Computed values

ordered Mg0.5Zn0.5O in Pmn2_1, no. 31, +2% biaxial (001) strain at constant perpendicular cell length
functional: DFT-PBEsol
mean distance to the nearest neighbour: 1.999 Å
shortest distance from Zn to its first shell of neighbours: 1.999 Å
longest distance from Zn to its first shell of neighbours: 2.015 Å

CsCl-type MgLi
functional: DFT-PBEsol
volume: 19.9 Å³/atom

CdZnSSe in Pmm2
functional: DFT-PBEsol
lattice constant a: 4.003 Å
lattice constant b: 4.054 Å
lattice constant c: 5.787 Å
density: 5.107 g/cm³
mean distance to the nearest neighbour: 2.420 Å
shortest distance from Se to its first shell of neighbours: 2.443 Å

ordered Sn0.75Ge0.25Se2 in C2/m, no. 12
functional: rev-vdW-DF2
volume: 25.4 Å³/atom

NaMgBi in P4/nmm, no. 129
functional: PET-MAD-S 1.6 (machine-learned potential)
elastic constant C44: 17.42 GPa
Poisson's ratio (Hill average): 0.228
longitudinal speed of sound in a polycrystal: 3.239 km/s
transverse speed of sound in a polycrystal: 1.923 km/s
elastic Debye temperature: 206.6 K

Ca3ZnF8 in Cmmm, -2.4% biaxial strain in the (100) plane
functional: DFT-PBEsol
energy relative to the unstrained cell: 11.21 meV/atom
mean in-plane stress, positive in tension: -4.904 GPa

HfPtSSe3 in P3m1, no. 156
functional: PBE+D3(BJ)
volume: 22.0 Å³/atom

Hf2VSe3Te3 in P3m1, no. 156
functional: PBE+D3(BJ)
formation energy: -0.85 eV/atom

Ga3PAs2 in P3m1, +1.5% biaxial strain in the (0001) plane, other dimensions held
functional: SevenNet-0 (machine-learned potential)
lowest optical phonon at the zone centre (negative if imaginary): 59.42 cm⁻¹

Hg4BeSeTe4 in R3m, no. 160
functional: DFT-PBEsol
volume: 31.0 Å³/atom

triclinic Mn4Al11, +3.6% equibiaxial strain in (100)
functional: DFT-r2SCAN
remark: doubtful
mean in-plane stress, positive in tension: 6.859 GPa

PbSnS2 in R-3m
functional: DFT-PBE
remark: without LO-TO splitting
highest zone-center phonon frequency: 221 cm-1

ZrTiSi2O8 in P321, no. 150, P321 atomic arrangement with 100% mixed pairs
functional: DFT-r2SCAN
energy relative to the P3 order: -0.067 meV/atom

ordered Sc0.5In0.5N in R-3m, no. 166, -0.8% equibiaxial strain in (0001)
functional: DFT-PBEsol
energy relative to the unstrained cell: 2.128 meV/atom
mean in-plane stress, positive in tension: -3.650 GPa

zinc-blende ZnS in F-43m
functional: HSE03
calculated smallest direct gap: 3.200 eV
experiment: band gap = 3.8 eV (sphalerite, p-type)

InLiO in P4/mmm, no. 123
functional: SevenNet-0 (machine-learned potential)
shear modulus (Hill average): 28.72 GPa
Young's modulus (Hill average): 74.54 GPa
highest zone-centre vibration of the computed cell: 375.8 cm⁻¹

Be12Pt in I4/mmm, no. 139, uniaxially strained by +2.25% along [001], zero transverse strain
functional: CHGNet 0.3.0 (machine-learned potential)
lowest optical phonon at the zone centre (negative if imaginary): -30.52 cm⁻¹

Hg4SeTe2S in Pm, no. 6, Pm atomic arrangement with 62% mixed pairs
functional: PET-OMAD-S+D3(BJ) (machine-learned potential)
volume: 28.9 Å³/atom

GST124 (GeSb2Te4), freestanding sheet, biaxially strained in plane by +0.75%
functional: HSE06@PBE
calculated smallest direct gap: 0.855 eV

GeSc2Te4, freestanding sheet
functional: DFT-PBEsol
hole mass (harmonic mean over directions): 0.257 m_e

Pb2HfZrO6 in Fm-3m, no. 225
functional: DFT-PBE
lowest optical phonon at the zone centre (negative if imaginary): -166.9 cm⁻¹

WMo2 in P-3m1, +0.5% biaxial strain in the (0001) plane
functional: SCAN
density of states within about 0.2 eV of the Fermi level: 0.502 states/eV per atom
mean Fermi velocity: 8.100 10⁵ m/s
energy relative to the unstrained cell: 1.043 meV/atom
mean in-plane stress, positive in tension: 2.283 GPa

rhombohedral antimony in R-3m, no. 166, +1% axial strain in the [11-20] direction
functional: PET-MAD-S 1.6 (machine-learned potential)
energy relative to the unstrained cell: 0.521 meV/atom
uniaxial stress, positive in tension: 0.543 GPa

Ni2MgGe in Fm-3m, no. 225
functional: MACE-MPA-0 (machine-learned potential)
lowest optical phonon at the zone centre (negative if imaginary): 127.5 cm⁻¹